Simulation summary

Al$_{4}$As$_{3}$PO$_{16}$ [I$\bar{4}$] was studied in DFT-PBE, where its ΔE$_{mix}$ vs. I$\bar{4}$ AlAsO$_{4}$ and I$\bar{4}$ AlPO$_{4}$ equals 1.995 meV atom⁻¹.